Calculated properties

* amorphous Si3N4 with 4.3 NH2 and 4.3 NH per nm², carrying the product of N-H* + Ru(EtCp)(NC4H4) → N-Ru(EtCp)* + pyrrole, reaction Ru(EtCp)* + H2 → RuH(EtCp)* + H* (with that H on an atom that held the fragment), 1.16 nm² cell: r2SCAN+rVV10 (remark: one patch of a glass that a learned potential made; the precursor's own reaction is doubtful; the slab has a lower form) transition-state Bader charge of the reacting N atom -1.64 e, transition-state Bader charge of the reacting Ru atom 0.69 e
* SiO<sub>2</sub>(101) (α-cristobalite, NH<sub>2</sub> coverage 4.9 nm⁻²), reaction N-H* + Hf(MeCp)2Me(OMe) → N-Hf(MeCp)2(OMe)* + CH4 (Hf(MeCp)2Me(OMe) = methoxo(methyl)bis(methylcyclopentadienyl)hafnium), 1.63 nm² cell: r2SCAN+rVV10 (remark: the slab has a lower form; the surface is metastable, as it has a lower form) transition-state Bader charge of the reacting N atom -1.70 e, transition-state Bader charge of the reacting H atom 0.40 e, transition-state Bader charge of the reacting Hf atom 2.33 e, transition-state Bader charge of the reacting C atom -0.41 e